r2SCAN meta-GGA predicts that Ag5 Ba2 S6 Y1 (No. 12) has a m*_h,b of 0.61 m0, a hole effective mass at 25° from the c axis of 1.4 m0 and a m* of holes at 25° from the normal to (100) of 2.6 m0. r²SCAN+rVV10 gives Tl4Pm3YS8 (R-3m) a m_h (∥ ab) of 0.53 m0 and a hole effective mass along the c axis of 0.22 m0. r2SCAN meta-GGA gives Ca2 Cd1 F9 Rb3 (No. 164) a m_h (∥ ab) of 7.0 m0 and a hole effective mass along the c axis of 7.7 m0. r²SCAN+rVV10 gives As2 F12 Ra1 (No. 1) a hole effective mass at 6° from the normal to the ab plane of 20 m0. r2SCAN meta-GGA gives Ca2 Na2 O6 Re1 (No. 12) a hole mass along the a-axis of 4.5 m0. r2SCAN meta-GGA predicts that Am2 C1 Cl2 N2 (No. 12) has a m* of holes at 4° from the normal to (100) of 1.3 m0, a m*_h,b of 4.5 m0 and a hole effective mass at 4° from the c axis of 20 m0. r²SCAN+rVV10 predicts that At3 In1 Tl2 (No. 71) has a m*_h,b of 0.25 m0, a hole effective mass along the c axis of 0.37 m0 and a hole mass along the a-axis of 0.41 m0. r²SCAN+U predicts that Ba1 Fe1 Ni3 O8 (No. 12) has a hole mass along the a-axis of 1.3 m0 and a m*_h,b of 7.1 m0. r²SCAN+rVV10 predicts that Bi4 Pa1 Sc1 Sr2 (No. 10) has an effective hole mass m_h parallel to [101] of 0.52 m0, a m*_h,b of 0.62 m0 and a hole effective mass along a direction 2° from [10−1] of 1.8 m0. r²SCAN+rVV10 predicts that Ba2 Mg1 P2 (No. 72) has a hole effective mass along the c axis of 0.33 m0, a m*_h,b of 0.41 m0 and a hole mass along the a-axis of 1.1 m0. r2SCAN meta-GGA gives AgPtGaO4 (Imma) a m*_h,b of 2.2 m0, a hole mass along the a-axis of 2.6 m0 and a hole effective mass along the c axis of 4.1 m0. r2SCAN meta-GGA predicts that ScAlWO6 (P-31c) has a m_h (∥ ab) of 7.4 m0 and a hole effective mass along the c axis of 1.2 m0. r²SCAN+U predicts that Cr1 Mo1 O4 (No. 109) has a m_h (∥ ab) of 1.9 m0 and a hole effective mass along the c axis of 1.6 m0. r²SCAN+rVV10 gives LiLuTeS (P3m1) a m_h (∥ ab) of 0.35 m0 and a hole effective mass along the c axis of 4.0 m0. r2SCAN meta-GGA gives Al1 Cu2 In1 S2 Se2 (No. 5) a hole effective mass at 13° from the normal to the ab plane of 1.1 m0, a m*_h,b of 1.2 m0 and a hole effective mass at 13° from the a axis of 1.7 m0. r2SCAN meta-GGA predicts that Gd2O2Se (gadolinium oxyselenide) (No. 194) has a m_h (∥ ab) of 0.78 m0 and a hole effective mass along the c axis of 4.0 m0. r2SCAN meta-GGA predicts that Ba3Ir2O9 (R-3c) has a m_h (∥ ab) of 16 m0 and a hole effective mass along the c axis of 1.8 m0. r²SCAN+U predicts that MnV2TeO7 (P-1) has a m_h* (14° from b) of 3.2 m0, a hole effective mass at 13° from the a axis of 12 m0 and a hole effective mass at 7° from the normal to the ab plane of 24 m0. r²SCAN+U gives YFeO3 (yttrium orthoferrite) (No. 12) a hole effective mass at 2° from the c axis of 3.0 m0 and a m* of holes at 2° from the normal to (100) of 32 m0. r2SCAN meta-GGA gives K1 Na1 O8 Re2 (No. 12) a m* of holes at 14° from the normal to (100) of 3.8 m0, a m*_h,b of 7.2 m0 and a hole effective mass at 14° from the c axis of 15 m0. r²SCAN+U+rVV10 predicts that Be1 Br8 Fe2 (No. 1) has a hole effective mass along a direction 24° from [10−1] of 3.3 m0, a hole effective mass along a direction 8° from [111] of 6.6 m0 and a hole effective mass along a direction 17° from [1−11] of 11 m0. r²SCAN+rVV10 gives Br1 Cl1 I1 Pu1 (No. 44) a m*_h,b of 4.0 m0 and a hole mass along the a-axis of 27 m0. r²SCAN+rVV10 gives Dy1 S8 Sm3 Tl4 (No. 166) a m_h (∥ ab) of 0.54 m0 and a hole effective mass along the c axis of 0.21 m0. r²SCAN+rVV10 predicts that La2 O13 Te5 (No. 2) has a hole effective mass along a direction 20° from [111] of 2.3 m0, a hole effective mass along a direction 10° from [01−1] of 3.7 m0 and a hole effective mass along a direction 16° from [1−1−1] of 6.8 m0. r²SCAN+rVV10 predicts that K2CePuS4 (P2/m) has a m*_h,b of 20 m0. r²SCAN+U gives Mn2 O6 Pb1 (No. 162) a m_h (∥ ab) of 5.3 m0 and a hole effective mass along the c axis of 4.2 m0. r2SCAN meta-GGA predicts that B4 H20 K2 Mg1 N4 (No. 88) has a m_h (∥ ab) of 5.1 m0 and a hole effective mass along the c axis of 17 m0. r²SCAN+U+rVV10 predicts that CoS2O6F2 (P-3) has a m_h (∥ ab) of 4.2 m0. r²SCAN+rVV10 predicts that ScOF (scandium oxyfluoride) (No. 59) has a m*_h,b of 0.99 m0 and a hole mass along the a-axis of 1.4 m0. r2SCAN meta-GGA gives Ra(IO3)2 (C2/c) a hole effective mass at 2° from the c axis of 1.1 m0, a m*_h,b of 7.0 m0 and a m* of holes at 2° from the normal to (100) of 9.3 m0. r2SCAN meta-GGA predicts that Cs3Rh2H9 (P63/mmc) has a m_h (∥ ab) of 25 m0 and a hole effective mass along the c axis of 16 m0. r2SCAN meta-GGA predicts that O6 Sc2 Se1 (No. 150) has a m_h (∥ ab) of 7.1 m0 and a hole effective mass along the c axis of 8.6 m0.